First-principles data

With HISS, we obtain for the In₂AlSb₃ (100) surface (space group Pmmn) (10.0 Å film) a work function of 4.35 eV.
With PBEsol+DMFT, we obtain for Co₄NiIn₅ (space group P4/mmm) a calculated band gap of 0.00 eV.